DFT-r2SCAN predicts that Ni₂AgGa₂ in P4/mbm has a 3d orbital population per Ni atom (occupied states) of 8.9, a centre of gravity of the occupied Ni 3d states with respect to the Fermi energy of -1.95 eV, a 4d orbital population per Ag atom (occupied states) of 9.8, a centre of gravity of the occupied Ag 4d states with respect to the Fermi energy of -5.26 eV, a 4s orbital population per Ga atom (occupied states) of 1.2 and a centre of gravity of the occupied Ga 4s states with respect to the Fermi energy of -7.45 eV. r2SCAN+rVV10 predicts that NH₄AgMoS₄ in I4̄ has a 4d orbital population per Ag atom (occupied states) of 9.7, a silver 4d band centre (filled states only, valence band top at zero) of -3.75 eV, a 4d orbital population per Mo atom (occupied states) of 4.5, a molybdenum 4d band centre (filled states only, valence band top at zero) of -3.30 eV, a 2p orbital population per N atom (occupied states) of 4.2 and a nitrogen 2p band centre (filled states only, valence band top at zero) of -9.21 eV. DFT-r2SCAN gives Mg3NiAg2 in P4/mmm a 3d orbital population per Ni atom (occupied states) of 9.1, a centre of gravity of the occupied Ni 3d states with respect to the Fermi energy of -1.65 eV, a 4d orbital population per Ag atom (occupied states) of 9.9 and a centre of gravity of the occupied Ag 4d states with respect to the Fermi energy of -5.40 eV. DFT-r2SCAN gives TiCoPtIn in F4̄3m a 3d orbital population per Ti atom (occupied states) of 2.9, a centre of gravity of the occupied Ti 3d states with respect to the Fermi energy of -2.33 eV, a 3d orbital population per Co atom (occupied states) of 7.8, a centre of gravity of the occupied Co 3d states with respect to the Fermi energy of -2.44 eV, a 5d orbital population per Pt atom (occupied states) of 8.9 and a centre of gravity of the occupied Pt 5d states with respect to the Fermi energy of -4.23 eV. r2SCAN+rVV10 predicts that RbAgHCl₃ in C2/m has a 4p orbital population per Rb atom (occupied states) of 6.0, a rubidium 4p band centre (filled states only, valence band top at zero) of -9.39 eV, a 4d orbital population per Ag atom (occupied states) of 9.8, a silver 4d band centre (filled states only, valence band top at zero) of -2.40 eV, a 1s orbital population per H atom (occupied states) of 0.4 and a hydrogen 1s band centre (filled states only, valence band top at zero) of -6.34 eV. DFT-r2SCAN gives ZrAg₄ in I4/m a 4d orbital population per Zr atom (occupied states) of 3.3, a centre of gravity of the occupied Zr 4d states with respect to the Fermi energy of -2.60 eV, a 4d orbital population per Ag atom (occupied states) of 9.8 and a centre of gravity of the occupied Ag 4d states with respect to the Fermi energy of -5.57 eV. r2SCAN+rVV10 gives C₁₂H₁₅N₃S in P1̄ a 2p orbital population per C atom (occupied states) of 2.8, a carbon 2p band centre (filled states only, valence band top at zero) of -4.97 eV, a 1s orbital population per H atom (occupied states) of 0.7, a hydrogen 1s band centre (filled states only, valence band top at zero) of -5.75 eV, a 2p orbital population per N atom (occupied states) of 3.5 and a nitrogen 2p band centre (filled states only, valence band top at zero) of -5.63 eV. DFT-r2SCAN gives ScZnAl in P6̄m2 a 3d orbital population per Sc atom (occupied states) of 2.1, a centre of gravity of the occupied Sc 3d states with respect to the Fermi energy of -1.59 eV, a 3d orbital population per Zn atom (occupied states) of 9.9, a centre of gravity of the occupied Zn 3d states with respect to the Fermi energy of -7.48 eV, a 3p orbital population per Al atom (occupied states) of 2.9 and a centre of gravity of the occupied Al 3p states with respect to the Fermi energy of -2.64 eV. DFT-r2SCAN predicts that Ac₂RuO₅ in I4/m has a 6d orbital population per Ac atom (occupied states) of 1.0, an actinium 6d band centre (filled states only, valence band top at zero) of -2.74 eV, a 5f orbital population per Ac atom (occupied states) of 0.4, an actinium 5f band centre (filled states only, valence band top at zero) of -2.13 eV, a 4d orbital population per Ru atom (occupied states) of 5.9 and a ruthenium 4d band centre (filled states only, valence band top at zero) of -4.33 eV. r2SCAN+rVV10 gives C20H12ClFO2S in P-1 a 3p orbital population per S atom (occupied states) of 2.7, a sulfur 3p band centre (filled states only, valence band top at zero) of -5.61 eV, a 3p orbital population per Cl atom (occupied states) of 5.1, a chlorine 3p band centre (filled states only, valence band top at zero) of -3.69 eV, a 2p orbital population per F atom (occupied states) of 5.3 and a fluorine 2p band centre (filled states only, valence band top at zero) of -6.39 eV. DFT-r2SCAN gives ScHfRhZn in P4mm a 3d orbital population per Zn atom (occupied states) of 9.9 and a centre of gravity of the occupied Zn 3d states with respect to the Fermi energy of -7.33 eV. r2SCAN+rVV10 predicts that C₉H₁₈ClN in P2₁ has a 3p orbital population per Cl atom (occupied states) of 5.7 and a chlorine 3p band centre (filled states only, valence band top at zero) of -0.14 eV. DFT-r2SCAN predicts that MnNi5 in P4/mmm has a 3d orbital population per Mn atom (occupied states) of 5.6, a centre of gravity of the occupied Mn 3d states with respect to the Fermi energy of -3.31 eV, a 3d orbital population per Ni atom (occupied states) of 8.8 and a centre of gravity of the occupied Ni 3d states with respect to the Fermi energy of -2.25 eV. DFT-r2SCAN predicts that Mg₃PdZn in C2/m has a 4d orbital population per Pd atom (occupied states) of 9.7, a centre of gravity of the occupied Pd 4d states with respect to the Fermi energy of -3.24 eV, a 3d orbital population per Zn atom (occupied states) of 10 and a centre of gravity of the occupied Zn 3d states with respect to the Fermi energy of -7.65 eV. r2SCAN+rVV10 predicts that Tl2BaSnSe4 in I-42m has a 6s orbital population per Tl atom (occupied states) of 1.9, a thallium 6s band centre (filled states only, valence band top at zero) of -4.94 eV, a 6p orbital population per Tl atom (occupied states) of 1.1, a 5p orbital population per Ba atom (occupied states) of 6.0, a barium 5p band centre (filled states only, valence band top at zero) of -13.47 eV and a 5s orbital population per Sn atom (occupied states) of 1.3. DFT-r2SCAN predicts that K₅TaO₅ in C2/c has a 3p orbital population per K atom (occupied states) of 6.0, a potassium 3p band centre (filled states only, valence band top at zero) of -12.72 eV, a 5d orbital population per Ta atom (occupied states) of 2.5, a tantalum 5d band centre (filled states only, valence band top at zero) of -2.67 eV, a 2p orbital population per O atom (occupied states) of 5.1 and an oxygen 2p band centre (filled states only, valence band top at zero) of -1.38 eV. DFT-r2SCAN gives Zr2RhPd in Amm2 a 4d orbital population per Zr atom (occupied states) of 2.9, a centre of gravity of the occupied Zr 4d states with respect to the Fermi energy of -2.40 eV, a 4d orbital population per Rh atom (occupied states) of 8.3, a centre of gravity of the occupied Rh 4d states with respect to the Fermi energy of -2.90 eV, a 4d orbital population per Pd atom (occupied states) of 9.1 and a centre of gravity of the occupied Pd 4d states with respect to the Fermi energy of -4.04 eV. DFT-r2SCAN gives Fe₄Ni₅ in I4/mmm a 3d orbital population per Fe atom (occupied states) of 6.7, a centre of gravity of the occupied Fe 3d states with respect to the Fermi energy of -3.29 eV, a 3d orbital population per Ni atom (occupied states) of 8.8 and a centre of gravity of the occupied Ni 3d states with respect to the Fermi energy of -2.53 eV. DFT-r2SCAN predicts that MgIn₄SnS₈ in R3m has a 3p orbital population per S atom (occupied states) of 4.8 and a centre of gravity of the occupied S 3p states with respect to the Fermi energy of -3.81 eV. DFT-r2SCAN gives NiCoVS4 in Imma a 3d orbital population per Ni atom (occupied states) of 8.7, a centre of gravity of the occupied Ni 3d states with respect to the Fermi energy of -1.86 eV, a 3d orbital population per Co atom (occupied states) of 7.7, a centre of gravity of the occupied Co 3d states with respect to the Fermi energy of -1.91 eV, a 3d orbital population per V atom (occupied states) of 3.7 and a centre of gravity of the occupied V 3d states with respect to the Fermi energy of -2.21 eV. DFT-r2SCAN gives ordered RuSb₁.₅P₀.₅ in Pm a 4d orbital population per Ru atom (occupied states) of 7.5, a ruthenium 4d band centre (filled states only, valence band top at zero) of -2.50 eV, a 5s orbital population per Sb atom (occupied states) of 1.6, an antimony 5s band centre (filled states only, valence band top at zero) of -9.46 eV, a 5p orbital population per Sb atom (occupied states) of 3.2 and an antimony 5p band centre (filled states only, valence band top at zero) of -3.40 eV. DFT-r2SCAN gives Ce₄N₂Te₂S in C2/m a 5s orbital population per Te atom (occupied states) of 1.7, a centre of gravity of the occupied Te 5s states with respect to the Fermi energy of -11.32 eV, a 5p orbital population per Te atom (occupied states) of 4.6, a centre of gravity of the occupied Te 5p states with respect to the Fermi energy of -2.88 eV, a 3p orbital population per S atom (occupied states) of 4.6 and a centre of gravity of the occupied S 3p states with respect to the Fermi energy of -4.27 eV. r2SCAN+rVV10 predicts that Hg₃SnO₂F₆ in P3̄m1 has a 2p orbital population per O atom (occupied states) of 5.1, an oxygen 2p band centre (filled states only, valence band top at zero) of -2.39 eV, a 2p orbital population per F atom (occupied states) of 5.7 and a fluorine 2p band centre (filled states only, valence band top at zero) of -2.96 eV. DFT-r2SCAN predicts that BaCdP2O7 in P-1 has a 5p orbital population per Ba atom (occupied states) of 6.0, a barium 5p band centre (filled states only, valence band top at zero) of -9.96 eV, a 4d orbital population per Cd atom (occupied states) of 9.9, a cadmium 4d band centre (filled states only, valence band top at zero) of -5.89 eV, a 3p orbital population per P atom (occupied states) of 1.1 and a phosphorus 3p band centre (filled states only, valence band top at zero) of -4.99 eV.